Task: estimate the HSE06 + spin-orbit coupling result for the Ga0.125Al0.875P/Al0.8125In0.1875P heterojunction grown on AlP0.9375Sb0.0625(001).
Answer: electron barrier from the first layer into the second 0.0816 eV, hole barrier from the first layer into the second -0.0440 eV, calculated first layer's gap 2.16 eV and calculated second layer's gap 2.19 eV

Q: What does HSE06 + spin-orbit coupling give for the MgTe0.25S0.75/Hg0.3125Zn0.6875S0.5Se0.5 heterojunction grown on MgTe0.25S0.75(001)?
A: The electron barrier from the first layer into the second is -1.34 eV, the hole barrier from the first layer into the second is -0.295 eV, the calculated first layer's gap is 3.11 eV and the calculated second layer's gap is 1.47 eV.

Task: estimate the HSE06 + spin-orbit coupling result for the Ge0.5Si0.5/Ge0.09375Si0.90625 heterojunction grown on Ge0.5Si0.5(001).
Answer: electron barrier from the first layer into the second -0.368 eV, hole barrier from the first layer into the second 0.219 eV, calculated first layer's gap 0.968 eV and calculated second layer's gap 0.819 eV

Q: What does HSE06 + spin-orbit coupling give for Ge/GaAs0.125P0.625Sb0.25 on GaAs(110) (remark: this method failed a lab check: barrier for electrons)?
A: The electron barrier from the first layer into the second is 0.356 eV.

Task: estimate the HSE06 + spin-orbit coupling result for the InP0.25As0.75/AlSb0.625P0.375 heterojunction grown on InP(001).
Answer: electron barrier from the first layer into the second 0.829 eV, hole barrier from the first layer into the second -0.0161 eV, calculated first layer's gap 0.570 eV and calculated second layer's gap 1.38 eV

Task: estimate the HSE06 + spin-orbit coupling result for the Ga0.8125In0.1875Sb/In0.5Al0.0625Ga0.4375As0.375Sb0.625 heterojunction grown on InAs(001).
Answer: electron barrier from the first layer into the second -0.290 eV, hole barrier from the first layer into the second 0.225 eV, calculated first layer's gap 0.439 eV and calculated second layer's gap 0.373 eV

Q: What does HSE06 + spin-orbit coupling give for the Ge/Ge0.5Si0.5 heterojunction grown on Ge0.875Sn0.125(001)?
A: The electron barrier from the first layer into the second is -0.311 eV, the hole barrier from the first layer into the second is 0.241 eV, the calculated first layer's gap is 0.401 eV and the calculated second layer's gap is 0.331 eV.

Task: estimate the HSE06 + spin-orbit coupling result for the GaSb/In0.5625Al0.4375As0.1875Sb0.8125 heterojunction grown on GaSb(001).
Answer: electron barrier from the first layer into the second 0.116 eV, hole barrier from the first layer into the second 0.157 eV, calculated first layer's gap 0.589 eV and calculated second layer's gap 0.862 eV

Task: estimate the a dielectric-dependent hybrid + spin-orbit coupling result for β-In0.25Ga1.75O3/β-Al0.5In0.5GaO3 on β-Al0.5In0.5GaO3(−201).
Answer: electron barrier from the first layer into the second 0.233 eV, calculated first layer's gap 4.68 eV and calculated second layer's gap 4.69 eV

Q: What does HSE06 + spin-orbit coupling give for the GaSb/Cd0.0625Zn0.9375Te heterojunction grown on GaSb(110) (remark: this method failed a lab check: barrier for electrons)?
A: The electron barrier from the first layer into the second is 0.543 eV.

Task: estimate the HSE06 + spin-orbit coupling result for the Cd0.5625Zn0.4375Se/Cd0.4375Mg0.5625S0.625Se0.0625Te0.3125 heterojunction grown on InP(001).
Answer: electron barrier from the first layer into the second 0.475 eV, hole barrier from the first layer into the second -0.00458 eV, calculated first layer's gap 1.68 eV and calculated second layer's gap 2.15 eV

Task: estimate the HSE06 + spin-orbit coupling result for the Ge/Mg0.6875Hg0.3125S heterojunction grown on Ge(110) (remark: this method failed a lab check: barrier for electrons).
Answer: electron barrier from the first layer into the second -0.232 eV

Q: What does HSE06 + spin-orbit coupling give for Si0.9375Sn0.0625/Si0.59375Ge0.40625 on Si(001)?
A: The electron barrier from the first layer into the second is 0.159 eV, the hole barrier from the first layer into the second is -0.174 eV, the calculated first layer's gap is 0.846 eV and the calculated second layer's gap is 0.831 eV.

Task: estimate the HSE06 + spin-orbit coupling result for the Ga0.125In0.875As/Al0.25In0.75As heterojunction grown on InP(001).
Answer: electron barrier from the first layer into the second 0.340 eV, hole barrier from the first layer into the second 0.169 eV, calculated first layer's gap 0.369 eV and calculated second layer's gap 0.878 eV

Task: estimate the HSE06 + spin-orbit coupling result for In0.375Al0.625P/In0.0625Al0.9375As on GaAs(110).
Answer: electron barrier from the first layer into the second 0.0303 eV, hole barrier from the first layer into the second -0.325 eV, calculated first layer's gap 2.19 eV and calculated second layer's gap 1.90 eV

Task: estimate the HSE06 + spin-orbit coupling result for the ZnSe/Zn0.9375Mg0.0625S0.75Te0.25 heterojunction grown on GaAs(001).
Answer: electron barrier from the first layer into the second 0.104 eV, hole barrier from the first layer into the second -0.168 eV, calculated first layer's gap 2.32 eV and calculated second layer's gap 2.25 eV

Q: What does HSE06 + spin-orbit coupling give for CdSe/Zn0.3125Cd0.5Mg0.1875S0.1875Te0.8125 on CdSe(001)?
A: The electron barrier from the first layer into the second is 0.835 eV, the hole barrier from the first layer into the second is -0.588 eV, the calculated first layer's gap is 1.39 eV and the calculated second layer's gap is 1.63 eV.

Q: What does HSE06 + spin-orbit coupling give for CdS0.8125Se0.1875/Zn0.6875Mg0.3125S0.25Te0.75 on InP(001)?
A: The electron barrier from the first layer into the second is 1.05 eV, the hole barrier from the first layer into the second is -0.956 eV, the calculated first layer's gap is 1.90 eV and the calculated second layer's gap is 2.00 eV.

Q: What does HSE06 + spin-orbit coupling give for the Ga0.8125In0.1875As/Ga0.9375Al0.0625As heterojunction grown on GaAs(001)?
A: The electron barrier from the first layer into the second is 0.226 eV, the hole barrier from the first layer into the second is 0.113 eV, the calculated first layer's gap is 1.03 eV and the calculated second layer's gap is 1.37 eV.

Q: What does HSE06 + spin-orbit coupling give for Zn0.6875Cd0.3125Se/Zn0.8125Mg0.1875Se on Zn0.75Cd0.25Se(001)?
A: The electron barrier from the first layer into the second is 0.362 eV, the hole barrier from the first layer into the second is 0.148 eV, the calculated first layer's gap is 1.91 eV and the calculated second layer's gap is 2.42 eV.

Task: estimate the HSE06 + spin-orbit coupling result for the InAs/In0.9375Ga0.0625As0.5P0.5 heterojunction grown on In0.81Al0.19As(001).
Answer: electron barrier from the first layer into the second 0.226 eV, hole barrier from the first layer into the second 0.228 eV, calculated first layer's gap 0.313 eV and calculated second layer's gap 0.766 eV

Task: estimate the HSE06 + spin-orbit coupling result for the ZnTe/Ga0.25Al0.75Sb heterojunction grown on ZnTe(110) (remark: this method failed a lab check: barrier for electrons).
Answer: electron barrier from the first layer into the second -0.119 eV

Task: estimate the HSE06 + spin-orbit coupling result for In0.5Ga0.5As0.5Sb0.5/In0.5Al0.5As0.5Sb0.5 on InAs(001).
Answer: electron barrier from the first layer into the second 0.458 eV, hole barrier from the first layer into the second 0.222 eV, calculated first layer's gap 0.362 eV and calculated second layer's gap 1.04 eV

Q: What does HSE06 + spin-orbit coupling give for the Cd0.5Zn0.5Se/Cd0.3125Mg0.6875S0.0625Se0.9375 heterojunction grown on InP(001)?
A: The electron barrier from the first layer into the second is 0.472 eV, the hole barrier from the first layer into the second is 0.493 eV, the calculated first layer's gap is 1.75 eV and the calculated second layer's gap is 2.72 eV.

Q: What does HSE06 + spin-orbit coupling give for the In0.5Ga0.5As0.125P0.875/Ga0.5625In0.4375P heterojunction grown on Ga0.5625In0.4375P(001)?
A: The electron barrier from the first layer into the second is 0.0761 eV, the hole barrier from the first layer into the second is 0.122 eV, the calculated first layer's gap is 1.80 eV and the calculated second layer's gap is 1.99 eV.

Q: What does HSE06 + spin-orbit coupling give for the GaAs/GaP0.625As0.375 heterojunction grown on In0.4375Ga0.5625P(001)?
A: The electron barrier from the first layer into the second is 0.215 eV, the hole barrier from the first layer into the second is 0.200 eV, the calculated first layer's gap is 1.32 eV and the calculated second layer's gap is 1.74 eV.

Task: estimate the HSE06 + spin-orbit coupling result for the GaSb/Al0.125In0.875As heterojunction grown on GaSb(001).
Answer: electron barrier from the first layer into the second -0.729 eV, hole barrier from the first layer into the second 0.588 eV, calculated first layer's gap 0.589 eV and calculated second layer's gap 0.448 eV

Task: estimate the a dielectric-dependent hybrid + spin-orbit coupling result for the KNbO3/KSbO3 heterojunction grown on SrTiO3(001) (remark: this method failed a lab check: barrier for electrons).
Answer: electron barrier from the first layer into the second -1.92 eV

Q: What does HSE06 + spin-orbit coupling give for the Ga0.0625Al0.9375As/In0.3125Al0.5625Ga0.125P heterojunction grown on GaAs(110)?
A: The electron barrier from the first layer into the second is -0.0320 eV, the hole barrier from the first layer into the second is 0.237 eV, the calculated first layer's gap is 1.96 eV and the calculated second layer's gap is 2.17 eV.

Task: estimate the HSE06 + spin-orbit coupling result for the Ge/Zn0.875Mg0.125S0.125Se0.875 heterojunction grown on GaAs(110) (remark: this method failed a lab check: barrier for electrons).
Answer: electron barrier from the first layer into the second 0.0810 eV

Task: estimate the HSE06 + spin-orbit coupling result for the Ga0.8125In0.1875Sb/AlSb heterojunction grown on Ga0.8125In0.1875Sb(001).
Answer: electron barrier from the first layer into the second 0.662 eV, hole barrier from the first layer into the second 0.470 eV, calculated first layer's gap 0.372 eV and calculated second layer's gap 1.50 eV

Q: What does HSE06 + spin-orbit coupling give for GaSb/GaAs0.3125Sb0.6875 on GaSb(001)?
A: The electron barrier from the first layer into the second is -0.321 eV, the hole barrier from the first layer into the second is 0.0327 eV, the calculated first layer's gap is 0.589 eV and the calculated second layer's gap is 0.300 eV.